Calculations on Ti4Ta5W4Al3 (space group Fm-3m) with DFT-PBEsol yield a density of 12.18 g/cm³, an energy above competing phases of 101 meV/atom and a states at Fermi level of 0.76 per eV per atom.